Simulation summary

formula & case & theory & remark & adsorption energy (negative if bound) [eV] \\
\hline
SiH4 adsorbed on α-quartz SiO2(0001) with 9.7 geminal silanols per nm² & coverage 0.70 per nm², intact & ωB97M-V//r²SCAN+rVV10 & the same calculation in r2SCAN+rVV10 missed its lab check & -0.22 \\